Computed values

monolayer Al₂SSe₂ in the α-In₂Se₃ structure with atomic sequence Se–Al–S–Al–Se from bottom to top, homogeneous switching at fixed lattice constants, s = 0 with the fourfold metal on the lower side and the sixfold on the upper, s the path length over all atoms by r2SCAN+rVV10 (remark: not checked against measurements) => electrostatic potential difference at s = 0.29 Å (top vacuum minus bottom vacuum) -2.07 V, electrostatic potential difference at s = 0.57 Å (top vacuum minus bottom vacuum) -1.95 V, electrostatic potential difference at s = 0.86 Å (top vacuum minus bottom vacuum) -1.73 V, electrostatic potential difference at s = 1.15 Å (top vacuum minus bottom vacuum) -1.39 V, electrostatic potential difference at s = 1.44 Å (top vacuum minus bottom vacuum) -0.94 V, electrostatic potential difference at s = 1.69 Å (top vacuum minus bottom vacuum) -0.52 V